Task: estimate the HSEsol result for monoclinic Be16Hg16Te31S (C2).
Answer: calculated band gap including spin-orbit coupling 1.46 eV, crystal density 7.10 g/cc and E_compound − E_competing phases 33 meV atom⁻¹

Q: What does HSE give for monoclinic Ga23Zn24AsO24N24 (Cm)?
A: The calculated band gap including spin-orbit coupling is 2.03 eV.

Task: estimate the HSE result for tetragonal In7Ag16B8AsS32 (I-4).
Answer: calculated band gap including spin-orbit coupling 1.73 eV, crystal density 4.75 g/cc and E_compound − E_competing phases 51 meV atom⁻¹

Q: What does HSEsol give for monoclinic BeCd8Mg7Se8S8 (Cm)?
A: The calculated band gap including spin-orbit coupling is 2.18 eV, the crystal density is 4.17 g/cc and the E_compound − E_competing phases is 85 meV atom⁻¹.

Task: estimate the HSE result for triclinic Rh7BiBa8F40 (P-1).
Answer: calculated band gap including spin-orbit coupling 3.12 eV

Q: What does HSE give for triclinic Rh7LaBa8F40 (P-1)?
A: The calculated band gap including spin-orbit coupling is 2.90 eV.

Task: estimate the r2SCANh result for Ba12Sr4Ti15GeO48 (Cm).
Answer: calculated band gap including spin-orbit coupling 3.55 eV, crystal density 5.88 g/cc and E_compound − E_competing phases 14 meV atom⁻¹

Q: What does r2SCANh give for triclinic Al8In7Cu16BSe16S16 (P1)?
A: The calculated band gap including spin-orbit coupling is 1.74 eV, the crystal density is 4.77 g/cc and the E_compound − E_competing phases is 48 meV atom⁻¹.

Q: What does HSEsol give for triclinic In8As8OS31 (P1)?
A: The calculated band gap including spin-orbit coupling is 3.03 eV, the crystal density is 3.46 g/cc and the E_compound − E_competing phases is 85 meV atom⁻¹.

Task: estimate the HSE result for monoclinic Mo16TiZr7O64 (C2/m).
Answer: calculated band gap including spin-orbit coupling 4.25 eV

Q: What does r2SCANh give for tetragonal Zn4Hg3Mg8CaS16 (I-4m2)?
A: The calculated band gap including spin-orbit coupling is 2.94 eV, the crystal density is 3.67 g/cc and the E_compound − E_competing phases is 54 meV atom⁻¹.

Task: estimate the r2SCANh result for tetragonal Zn8Cu15TlGe8S32 (P-4).
Answer: calculated band gap including spin-orbit coupling 1.08 eV, crystal density 4.49 g/cc and E_compound − E_competing phases 43 meV atom⁻¹

Q: What does HSE give for triclinic HfTe7S8O32 (P1)?
A: The calculated band gap including spin-orbit coupling is 4.13 eV, the crystal density is 4.09 g/cc and the E_compound − E_competing phases is 121 meV atom⁻¹.

Task: estimate the HSE result for tetragonal NbTaCu6Te8 (P-4m2).
Answer: calculated band gap including spin-orbit coupling 1.44 eV

Q: What does r2SCANh give for rhombohedral AlCd16Bi7Sb8O48 (R3)?
A: The calculated band gap including spin-orbit coupling is 3.06 eV, the crystal density is 7.80 g/cc and the E_compound − E_competing phases is 55 meV atom⁻¹.

Task: estimate the r2SCANh result for Mg16Ti7GeO32 (C2).
Answer: calculated band gap including spin-orbit coupling 4.99 eV, crystal density 3.67 g/cc and E_compound − E_competing phases 10 meV atom⁻¹

Task: estimate the HSEsol result for tetragonal Al7Ga8Ag16YSe32 (I-4).
Answer: calculated band gap including spin-orbit coupling 1.76 eV, crystal density 5.41 g/cc and E_compound − E_competing phases 20 meV atom⁻¹

Q: What does HSEsol give for orthorhombic Cs10AsNS8Cl4 (Imm2)?
A: The calculated band gap including spin-orbit coupling is 2.49 eV, the crystal density is 3.32 g/cc and the E_compound − E_competing phases is 192 meV atom⁻¹.

Task: estimate the HSE result for orthorhombic Al40Sc23AsO96 (C222).
Answer: calculated band gap including spin-orbit coupling 5.02 eV

Q: What does HSEsol give for triclinic Ga7Ag8SbTe8S8 (P1)?
A: The calculated band gap including spin-orbit coupling is 1.51 eV, the crystal density is 5.63 g/cc and the E_compound − E_competing phases is 58 meV atom⁻¹.

Q: What does HSE give for tetragonal Sn15ZrSr16O48 (I4/m)?
A: The calculated band gap including spin-orbit coupling is 3.80 eV, the crystal density is 6.34 g/cc and the E_compound − E_competing phases is 7 meV atom⁻¹.

Q: What does HSE06+D3 give for ScSb15Br48 (Cm)?
A: The calculated band gap including spin-orbit coupling is 3.45 eV, the crystal density is 4.71 g/cc and the E_compound − E_competing phases is 27 meV atom⁻¹.

Task: estimate the HSE result for monoclinic Ti12CaSr7O32 (Cm).
Answer: calculated band gap including spin-orbit coupling 4.54 eV, crystal density 4.24 g/cc and E_compound − E_competing phases 28 meV atom⁻¹

Q: What does HSE06+D3 give for Y12In11AsS36 (Pm)?
A: The calculated band gap including spin-orbit coupling is 2.30 eV, the crystal density is 3.75 g/cc and the E_compound − E_competing phases is 139 meV atom⁻¹.